When barium tungsten sulfide (BaWS₄) (I4₁/a) is calculated with the Bethe-Salpeter equation (on r2SCAN's bands), the binding energy of the lowest singlet exciton by the Bethe-Salpeter equation is 0.666 eV, the height of the lowest singlet exciton above the lowest triplet is 170.1 meV, the best-polarised oscillator strength of the first bright exciton is 1.5 per nm³, the total oscillator strength of the first bright exciton is 0.51 per nm³, the separation of the lowest singlet from the first that isn't dark is 189 meV and the separation of the first bright exciton from the lowest singlet is 189 meV.